PET-MAD-S 1.6 (machine-learned potential) predicts that BaAuIn₃ [No. 107] has a shear modulus (VRH average) of 22.54 GPa, a Young's modulus (Voigt–Reuss–Hill average) of 59.13 GPa, a c11 of 81.27 GPa, a c12 of 23.52 GPa, a c13 of 48.12 GPa and a c33 of 73.87 GPa.
MACE-MPA-0 (machine-learned potential) gives Ni₂HfGe₂ [No. 139] a shear modulus (VRH average) of 50.60 GPa, a Young's modulus (Voigt–Reuss–Hill average) of 137.3 GPa, a c11 of 196.2 GPa, a c12 of 123.7 GPa, a c13 of 143.9 GPa and a c33 of 237.8 GPa.
MACE-MPA-0 (machine-learned potential) gives MgCd₂ZnSe₄ [No. 8] a shear modulus (VRH average) of 16.37 GPa, a Young's modulus (Voigt–Reuss–Hill average) of 43.72 GPa, a highest Γ-point phonon frequency of the simulation cell of 260.9 cm⁻¹, an energy relative to the composition-weighted average of Cd₃ZnSe₄ and Mg₃ZnSe₄ in their Cm forms of 7.172 meV per atom, a Hill-averaged Poisson ratio of 0.335 and a polycrystalline longitudinal sound velocity of 3.746 km s⁻¹.
SevenNet-0 (machine-learned potential) gives Li₂SnSe₃ [No. 44] a shear modulus (VRH average) of 9.32 GPa, a Young's modulus (Voigt–Reuss–Hill average) of 24.87 GPa, a Hill-averaged Poisson ratio of 0.335, a polycrystalline longitudinal sound velocity of 3.093 km s⁻¹, a transverse sound velocity v_t of the polycrystalline aggregate of 1.542 km s⁻¹ and an elastic Debye temperature θ_D of 173.6 K.
PET-OMAD-S (machine-learned potential) predicts that Lu₂RuP [No. 38] (remark: doubtful: it relaxed to a cell whose proportions differ from the given one's by over 8%) has a shear modulus (VRH average) of 40.77 GPa, a Young's modulus (Voigt–Reuss–Hill average) of 107.7 GPa, a Hill-averaged Poisson ratio of 0.321, a polycrystalline longitudinal sound velocity of 3.826 km s⁻¹, a transverse sound velocity v_t of the polycrystalline aggregate of 1.963 km s⁻¹ and an elastic Debye temperature θ_D of 245.7 K.
PET-OMAD-S+D3(BJ) (machine-learned potential) predicts that BiSbSTe₂ [No. 8] has a shear modulus (VRH average) of 21.37 GPa, a Young's modulus (Voigt–Reuss–Hill average) of 55.70 GPa and a Hill-averaged Poisson ratio of 0.303.
LC-ωPBE gives Cu₂MnSiSe₄ [No. 121] a shear modulus (VRH average) of 28.11 GPa, a Young's modulus (Voigt–Reuss–Hill average) of 74.85 GPa, a c11 of 100.9 GPa, a c12 of 66.73 GPa, a c13 of 60.02 GPa and a c33 of 92.55 GPa.
MACE-MPA-0 (machine-learned potential) gives Fe₂CoPt₂Ni [No. 99] a shear modulus (VRH average) of 95.95 GPa, a Young's modulus (Voigt–Reuss–Hill average) of 250.7 GPa, a c11 of 361.9 GPa, a c12 of 98.71 GPa, a c13 of 178.5 GPa and a c33 of 307.4 GPa.
DFT-PBEsol predicts that Hg4Mg3Se2Te5 [R3m] has a shear modulus (VRH average) of 12.93 GPa, a Young's modulus (Voigt–Reuss–Hill average) of 35.10 GPa, a c11 of 63.37 GPa, a c12 of 33.38 GPa, a c13 of 28.12 GPa and a c33 of 64.34 GPa.
PET-OMAD-S (machine-learned potential) predicts that Ga4In2N2Sb3As [P1] has a shear modulus (VRH average) of 33.88 GPa, a Young's modulus (Voigt–Reuss–Hill average) of 87.28 GPa, a highest Γ-point phonon frequency of the simulation cell of 586.8 cm⁻¹, an energy relative to the composition-weighted average of Ga₂InNSb₂ and Ga₂InNAs₂ in their Imm2 forms of 9.355 meV per atom, a Hill-averaged Poisson ratio of 0.288 and a polycrystalline longitudinal sound velocity of 4.330 km s⁻¹.
HISS+SOC predicts that Ba₅Bi₂O₂ [No. 123] has a shear modulus (VRH average) of 16.94 GPa, a Young's modulus (Voigt–Reuss–Hill average) of 44.51 GPa, a c11 of 56.38 GPa, a c12 of 45.72 GPa, a c13 of 20.81 GPa and a c33 of 71.13 GPa.
DFT-PBEsol predicts that BaSrC₂O₆ [No. 11] has a shear modulus (VRH average) of 22.34 GPa, a Young's modulus (Voigt–Reuss–Hill average) of 59.44 GPa, a highest Γ-point phonon frequency of the simulation cell of 1503 cm⁻¹, a Hill-averaged Poisson ratio of 0.330, a polycrystalline longitudinal sound velocity of 4.695 km s⁻¹ and a transverse sound velocity v_t of the polycrystalline aggregate of 2.363 km s⁻¹.
DFT-PBEsol predicts that Ca₂CN₂BrI [No. 8] has a shear modulus (VRH average) of 11.99 GPa, a Young's modulus (Voigt–Reuss–Hill average) of 30.47 GPa, a Hill-averaged Poisson ratio of 0.271, a polycrystalline longitudinal sound velocity of 3.317 km s⁻¹ and a transverse sound velocity v_t of the polycrystalline aggregate of 1.859 km s⁻¹.
PET-OMat-S+D3(BJ) (machine-learned potential) predicts that LuAl₂N₃ [No. 44] has a shear modulus (VRH average) of 78.66 GPa, a Young's modulus (Voigt–Reuss–Hill average) of 204.0 GPa, a Hill-averaged Poisson ratio of 0.297, a polycrystalline longitudinal sound velocity of 6.645 km s⁻¹, a transverse sound velocity v_t of the polycrystalline aggregate of 3.571 km s⁻¹ and an elastic Debye temperature θ_D of 516.3 K.
N12 gives InGaSe₂ [No. 31] (remark: doubtful: it relaxed to a cell whose proportions differ from the given one's by over 8%) a shear modulus (VRH average) of 17.99 GPa, a Young's modulus (Voigt–Reuss–Hill average) of 42.42 GPa, a Hill-averaged Poisson ratio of 0.179, a polycrystalline longitudinal sound velocity of 2.867 km s⁻¹, a transverse sound velocity v_t of the polycrystalline aggregate of 1.792 km s⁻¹ and an elastic Debye temperature θ_D of 200.0 K.
PET-MAD-S 1.6 (machine-learned potential) predicts that BaSiF₆ [No. 225] has a shear modulus (VRH average) of 11.68 GPa, a Young's modulus (Voigt–Reuss–Hill average) of 32.64 GPa, a c11 of 118.3 GPa, a c12 of 20.24 GPa, a c44 of 1.68 GPa and a Hill-averaged Poisson ratio of 0.397.
PET-MAD-S 1.6 (machine-learned potential) predicts that LaPt₄Pd [No. 187] has a shear modulus (VRH average) of 66.26 GPa, a Young's modulus (Voigt–Reuss–Hill average) of 175.4 GPa, a c11 of 249.7 GPa, a c12 of 113.5 GPa, a c13 of 117.3 GPa and a c33 of 297.1 GPa.
PET-OMat-S (machine-learned potential) predicts that Mn₂GaB₆ [No. 166] has a shear modulus (VRH average) of 86.68 GPa, a Young's modulus (Voigt–Reuss–Hill average) of 226.5 GPa, a c11 of 449.4 GPa, a c12 of 176.9 GPa, a c13 of 83.00 GPa and a c33 of 265.9 GPa.
PET-OMAD-S (machine-learned potential) predicts that InAl₄As₃Sb₂ [No. 44] has a shear modulus (VRH average) of 29.02 GPa, a Young's modulus (Voigt–Reuss–Hill average) of 74.29 GPa, a Hill-averaged Poisson ratio of 0.280, an empirical-model Hv of 4.382 GPa, a polycrystalline longitudinal sound velocity of 4.667 km s⁻¹ and a transverse sound velocity v_t of the polycrystalline aggregate of 2.580 km s⁻¹.
PET-OMAD-S (machine-learned potential) gives WV₂Ru₅ [No. 42] a shear modulus (VRH average) of 99.69 GPa, a Young's modulus (Voigt–Reuss–Hill average) of 267.1 GPa, a Hill-averaged Poisson ratio of 0.340, a polycrystalline longitudinal sound velocity of 5.831 km s⁻¹, a transverse sound velocity v_t of the polycrystalline aggregate of 2.873 km s⁻¹ and an elastic Debye temperature θ_D of 402.4 K.
SevenNet-l3i5 (machine-learned potential) predicts that Mo₂WRu₃Ni₆ [No. 12] has a shear modulus (VRH average) of 71.42 GPa, a Young's modulus (Voigt–Reuss–Hill average) of 195.1 GPa, a highest Γ-point phonon frequency of the simulation cell of 256.0 cm⁻¹, an energy relative to the composition-weighted average of WRuNi₂ and MoRuNi₂ in their P4/mmm forms of 1.701 meV per atom, a Hill-averaged Poisson ratio of 0.366 and a polycrystalline longitudinal sound velocity of 5.512 km s⁻¹.
DFT-PBEsol gives NaLiTe [P4/nmm] a shear modulus (VRH average) of 14.95 GPa, a Young's modulus (Voigt–Reuss–Hill average) of 37.40 GPa, a c11 of 52.51 GPa, a c12 of 6.85 GPa and a c13 of 16.12 GPa.
DFT (LDA) predicts that TiAuGa [No. 216] has a shear modulus (VRH average) of 52.77 GPa, a Young's modulus (Voigt–Reuss–Hill average) of 141.2 GPa, a c11 of 188.0 GPa, a c12 of 123.8 GPa and a c44 of 73.64 GPa.
PET-OMat-S (machine-learned potential) gives Nb₃V₃Al₂ [No. 107] a shear modulus (VRH average) of 42.24 GPa, a Young's modulus (Voigt–Reuss–Hill average) of 115.8 GPa, a highest Γ-point phonon frequency of the simulation cell of 323.2 cm⁻¹, an energy relative to the composition-weighted average of V₃Al and Nb₃Al in their P4/mmm forms of 49.11 meV per atom, a Hill-averaged Poisson ratio of 0.370 and a polycrystalline longitudinal sound velocity of 5.693 km s⁻¹.
DFT-PBEsol gives NaFeO₆I [No. 149] a shear modulus (VRH average) of 31.42 GPa, a Young's modulus (Voigt–Reuss–Hill average) of 80.51 GPa, a c11 of 206.7 GPa, a c12 of 95.97 GPa, a c13 of 17.96 GPa and a c33 of 47.61 GPa.
WC gives CdHgSeTe [Pm] a shear modulus (VRH average) of 12.70 GPa, a Young's modulus (Voigt–Reuss–Hill average) of 35.05 GPa, a Hill-averaged Poisson ratio of 0.380, a polycrystalline longitudinal sound velocity of 3.105 km s⁻¹, a transverse sound velocity v_t of the polycrystalline aggregate of 1.366 km s⁻¹ and an elastic Debye temperature θ_D of 145.1 K.
DFT-PBEsol gives GaVO₄ [No. 82] a shear modulus (VRH average) of 8.05 GPa, a Young's modulus (Voigt–Reuss–Hill average) of 18.49 GPa, a c11 of 31.21 GPa, a c12 of -16.00 GPa and a c13 of 5.87 GPa.
PET-MAD-S 1.6 (machine-learned potential) gives Li₄CuNI₂ [No. 71] a shear modulus (VRH average) of 16.28 GPa, a Young's modulus (Voigt–Reuss–Hill average) of 41.77 GPa, a Hill-averaged Poisson ratio of 0.283, a polycrystalline longitudinal sound velocity of 3.793 km s⁻¹, a transverse sound velocity v_t of the polycrystalline aggregate of 2.088 km s⁻¹ and an elastic Debye temperature θ_D of 255.4 K.
SevenNet-l3i5 (machine-learned potential) gives Cd₃Mg₂SSe₄ [No. 160] a shear modulus (VRH average) of 16.45 GPa, a Young's modulus (Voigt–Reuss–Hill average) of 44.11 GPa, a c11 of 73.03 GPa, a c12 of 35.37 GPa, a c13 of 30.78 GPa and a c33 of 75.63 GPa.
PET-OMAD-S (machine-learned potential) predicts that In₂NAs [No. 115] has a shear modulus (VRH average) of 27.16 GPa, a Young's modulus (Voigt–Reuss–Hill average) of 73.53 GPa, a c11 of 128.0 GPa, a c12 of 57.74 GPa, a c13 of 73.58 GPa and a c33 of 93.43 GPa.
PET-OMat-S (machine-learned potential) gives Cs2TlInI4 [P2/m] a shear modulus (VRH average) of 4.70 GPa, a Young's modulus (Voigt–Reuss–Hill average) of 12.27 GPa, a Hill-averaged Poisson ratio of 0.307, a polycrystalline longitudinal sound velocity of 1.967 km s⁻¹, a transverse sound velocity v_t of the polycrystalline aggregate of 1.039 km s⁻¹ and an elastic Debye temperature θ_D of 92.56 K.
PET-MAD-S 1.6+D3(BJ) (machine-learned potential) gives Cd₅HgSe₃Te₃ [No. 156] a shear modulus (VRH average) of 10.22 GPa, a Young's modulus (Voigt–Reuss–Hill average) of 28.43 GPa, a c11 of 59.22 GPa, a c12 of 36.80 GPa, a c13 of 31.68 GPa and a c33 of 72.72 GPa.